Computed values

[PET-OMAD-S (machine-learned potential)] HfNi2Si2 (space group I4/mmm, tetragonal), +2.4% (001) biaxial strain, out-of-plane dimension fixed: energy relative to the unstrained cell = 15.90 meV/atom, mean in-plane stress, positive in tension = 7.591 GPa
[PET-OMAD-S (machine-learned potential)] W3Mo2 (space group C2/m, monoclinic), (010) biaxial strain, ε = -2%: energy relative to the unstrained cell = 17.38 meV/atom, mean in-plane stress, positive in tension = -9.347 GPa